First-principles data

- Al$_{2}$InN$_{6}$Sc$_{2}$Y [C2, no. 5]: HSE03 theoretical bandgap 2.5 eV